PW6B95-D3(BJ)//ωB97X-D3(BJ) gives the reactant complex of the gas-phase protolysis Co(acac)2 + N2H4 → Co(NH2NH)(acac) + Hacac (quartet; Hacac: acetylacetone (enol), acac: acetylacetonate) (remark: not checked against measurements) an enthalpy at 298 K relative to the separated reactants of -41.3 kJ/mol.
HSE06 on r2SCAN geometries predicts that an O atom (neighbours Ga at 1.85 Å (which has 3 O), Zn at 2.02 Å (4 O), In at 2.14 Å (5 O); 2.65 Å from the defect) at an O vacancy (charge +1; the missing O was bonded to 2 Ga and 1 Zn; nearest metals Ga at 1.7 Å, Ga at 2.2 Å, Ga at 3.1 Å, Zn at 3.3 Å and Zn at 3.4 Å) in amorphous InGaZnO_x (In/Ga/Zn molar ratio 1/1/2) (remark: not checked against measurements; a learned potential made the glass; this form is never the stable one in HSE06) has an isotropic ¹⁷O hyperfine coupling of -48.6 MHz, a principal ¹⁷O hyperfine value (smallest in size) of -41.5 MHz, a principal ¹⁷O hyperfine value (middle in size) of -42.0 MHz and a principal ¹⁷O hyperfine value (largest in size) of -62.5 MHz.
ωB97M-V/C-PCM//B3LYP-D4 with no outer waters gives the reaction [Pb(H2O)6]²⁺ + C6H4N3⁻ ⇌ [Pb(C6H4N3)(H2O)5]⁺ + H2O in aqueous solution (ligand, in any protonation state: benzotriazole) (remark: the same calculation in ωB97M-V/SMD missed its lab check) a log10 of the binding constant at 25 °C of 9.6.
harmonic transition-state theory on r2SCAN+rVV10//rev-vdW-DF2 predicts that the decomposition of surface-bound CH to surface-bound carbon and hydrogen atoms on nickel/silicon-terminated NiSi(111) (remark: the same calculation in rev-vdW-DF2 missed its lab check on barriers) has a log10 of the forward rate constant in s⁻¹ (200 °C) of -5.2, a log10 of the forward rate constant in s⁻¹ (300 °C) of -1.9 and a log10 of the forward rate constant in s⁻¹ (400 °C) of 0.4.
PBEsol ΔSCF on r2SCAN+rVV10 geometries predicts that a Si atom (bonded to 4 Cl, and to 2 O of the surface) of intact adsorbed SiCl4 on a-HfO2 functionalized with OH at 6.7 groups/nm² (coverage 0.84 per nm²) (remark: not checked against measurements; one small patch, and a learned potential made the glass; at best metastable, as a reacted form is lower) has a core-level Si 2p3/2 binding-energy shift (relative to Si bonded to 4 Cl in gaseous SiCl4) of -2.55 eV.
ωB97X-D3(BJ) predicts that the product complex of the vapor-phase ligand redistribution ZnCl2 + AlH3 → ZnHCl + AlH2Cl (singlet) has an entropy at 298 K and 1 bar relative to the separated reactants of -118.1 J/(mol K), a Zn-Al distance (additional bond between the two reactants) of 2.73 Å, a Zn-Al Mayer bond order (additional bond between the two reactants) of 0.24, a Zn-H distance (additional bond between the two reactants) of 1.69 Å, a Zn-H Mayer bond order (additional bond between the two reactants) of 0.54 and a Cl-Al distance (additional bond between the two reactants) of 2.23 Å.
r2SCAN predicts that an O atom (bonded to 2 In and 1 Ga; to 2 In, 1 Ga and 1 Zn without the defect; 2.41 Å from the defect) at an O vacancy (charge +2; the missing O was bonded to 1 In, 2 Ga and 1 Zn; nearest metals Ga at 2.1 Å, Ga at 2.2 Å, In at 2.7 Å, Ga at 3.0 Å and Zn at 3.1 Å) in amorphous InGaZnO_x (In/Ga/Zn molar ratio 2/1/1) (remark: such values missed their lab check; a learned potential made the glass; includes a lasting rearrangement of the glass) has a quadrupole coupling C_Q of ¹⁷O of 5.21 MHz and a field-gradient asymmetry η of 0.52.
r2SCAN+rVV10 predicts that NH adsorbed on TiN(111), with a full layer of NH in the places of the next N (coverage 1.08 per nm², intact) (remark: an idealized termination; a bond of the surface opens) has a net Bader charge on the adsorbate of -0.97 e, a work function change on adsorption of 0.92 eV and a magnitude of the adsorbate's Hirshfeld spin moment of 0.00 μB.
RPBE on rescaled r2SCAN geometries predicts that an unsupported nanowire of diameter 1.22 nm with its axis along [0001], made of hexagonal ruthenium (Ru) (P6_3/mmc) (37 atoms per repeat) (remark: this method missed its lab check on elements' work functions) has a work function of 4.40 eV.
scalar-relativistic LDA predicts that the Ne + Ta system (two neutral atoms in free space) (lowest electronic state found, relative to the separate atoms) (remark: not checked against measurements; lacks spin-orbit coupling, which matters here) has an interaction energy (1.4 Å apart) of 12.05 eV, an interaction energy (1.5 Å apart) of 7.481 eV, an interaction energy (1.6 Å apart) of 4.668 eV, an interaction energy (1.8 Å apart) of 1.774 eV, an interaction energy (2 Å apart) of 0.658 eV and an interaction energy (2.2 Å apart) of 0.260 eV.
RPBE//rev-vdW-DF2 gives TaI5* + AlH3* → AlH3I* + TaI4* on Al3Ta(110) (Al termination) (remark: further bonds break past the saddle) an activation barrier from the separately adsorbed reactants of 0.58 eV.
r2SCAN+rVV10//PBE0-D3(BJ) predicts that the gas-phase reaction WO2I → WO2 + I (remark: not checked against measurements) has a reaction enthalpy at 298 K of 339.3 kJ/mol.
harmonic transition-state theory on optB88-vdW//rev-vdW-DF2 predicts that decomposition of surface-bound SiH2N(CH3)2 to N(CH3)2* and SiH2* on Ru/Si-terminated CsCl-type RuSi (110) (remark: the same calculation in rev-vdW-DF2 missed its lab check on barriers; the saddle has no imaginary mode on a rigid slab) has a log10 of the forward rate constant in s⁻¹ (200 °C) of 2.2, a log10 of the forward rate constant in s⁻¹ (300 °C) of 4.2, a log10 of the forward rate constant in s⁻¹ (400 °C) of 5.6 and a log10 of the backward rate constant in s⁻¹ (300 °C, per site at unit coverages) of 11.4.
PBEsol gives wurtzite AlN with Mg on 6.25% of the cation sites and compensating vacancies on 2.08% of the N sites (stress-free, one quasi-random Al45Mg3N47 cell, single domain) (remark: not checked against measurements) an elastic constant C11 of 343 GPa, an elastic constant C12 of 130 GPa, an elastic constant C13 of 104 GPa, an elastic constant C33 of 309 GPa and an elastic constant C44 of 101 GPa.
ωB97M-V/SMD//B3LYP-D4 gives the aqueous cleavage of the B-O bond of [BF3-OH]⁻ by HF (3 further explicit waters, etchant at 1 mol/L, direct path with no adduct) (remark: this method missed its lab check) an electronic energy of the reactant complex relative to the separated reactants of -34.7 kJ/mol, an electronic energy of the transition state relative to the separated reactants (B-F forms and B-O breaks) of 79.5 kJ/mol and an electronic energy of the product complex relative to the separated reactants of -61.0 kJ/mol.
rev-vdW-DF2 predicts that NH3 on W(110) (1.14 nm² cell) has a mean adsorption energy per adsorbate (negative if bound) (0.9 per nm²) of -1.21 eV, a mean adsorption energy per adsorbate (negative if bound) (3.5 per nm²) of -1.06 eV, a mean adsorption energy per adsorbate (negative if bound) (5.3 per nm²) of -0.89 eV and a mean adsorption energy per adsorbate (negative if bound) (7.0 per nm²) of -0.76 eV.
rev-vdW-DF2//r2SCAN+rVV10 gives the reaction Sc* + 3 F* + 2 SiCl4(g) → Sc vacancy + ScFCl2(g) + 2 SiFCl3(g) at a top Sc atom (originally bonded to 6 F) on ScF3 (100) facet at its site of sixfold coordination (1.62 nm² cell) (remark: r2SCAN+rVV10 missed its lab check on which materials etch; includes a rearrangement of the surface; the vacancy's form may be peculiar to r2SCAN+rVV10) an overall reaction energy per atom removed of 3.72 eV.
HSE06 ΔSCF on r2SCAN+rVV10 geometries predicts that a Pt atom (bonded to 6 C) of gaseous (1,5-cyclooctadiene)dimethylplatinum (PtMe2(cod)) (isolated molecule) (remark: its lab check passed, but lacked some of these elements; less sure for a transition metal in a compound) has a core-level Pt 4f7/2 binding-energy shift (relative to Pt bonded to 8 C in gaseous Pt(MeCp)Me3) of -0.90 eV.
RPBE//PBE0-D3(BJ) gives the gas-phase reaction Cu4Cl4 → 4 CuCl (remark: not checked against measurements) a dissociation enthalpy at 298 K of 643.9 kJ/mol.
r2SCAN predicts that a substitutional germanium impurity at the gallium site neighboring an interstitial hydrogen atom in wurtzite gallium nitride (net spin 1 μB at charge +1 and 0 μB at charge 0, in a metastable form at charge 0) (remark: one charge is never the lowest (negative U); the pair isn't bound at some charges; this method missed its lab check) has a transition level above valence band (+1/0) of 1.92 eV and a transition level below conduction band (+1/0) of 0.45 eV.
r2SCAN+rVV10 predicts that wz-Al0.75Sc0.25N with a cation-site Y concentration of 16.7% ((0001) film at +1% biaxial strain, one quasi-random Al28Sc12Y8N48 cell) (remark: not checked against measurements) has a longitudinal sound speed along c at open circuit of 8.00 km/s.
r2SCAN+rVV10 gives a surface Al atom (bonded to 6 Ni and 4 Al, and to N of the adsorbate; level with the adsorbate-free surface's top heavy atom) beside intact adsorbed Co(CO)3(NO) on bare NiAl(110) (coverage 1.08 per nm²) a shortest bond length Al-Ni of 2.40 Å, a longest bond length Al-Ni of 2.68 Å, a shortest bond length Al-Al of 2.85 Å, a longest bond length Al-Al of 2.99 Å and a bond length Al-N (to the adsorbate) of 1.90 Å.
PBEsol gives Al0.75Sc0.25N (wurtzite), Hf content 6.25% of cation sites, compensating cation vacancies 2.08% of cation sites ((0001) film at -2% biaxial strain, one quasi-random Al32Sc12Hf3N48 cell, single domain) (remark: not checked against measurements) a piezoelectric constant e33 of 2.39 C/m², a piezoelectric constant e31 of -0.75 C/m², a piezoelectric constant e15 of -0.37 C/m² and a piezoelectric constant e31,f of a clamped film of -2.15 C/m².
DD-PBE0 on HSE06 geometries gives N on O's site in rutile SnO2 (P42/mnm) (charge 0, spin 1/2, about C2v symmetry, nucleus: N with 3 Sn at 2.10 to 2.11 Å, part of the defect and with the most spin) an isotropic ¹⁴N hyperfine coupling a of 30.8 MHz, an axial ¹⁴N hyperfine coupling b (A∥ = a + 2b) of 41.5 MHz, a quadrupole coupling eQVzz/h of ¹⁴N of 4.35 MHz and a net spin on the atom (in its Voronoi cell) of 0.938 electrons.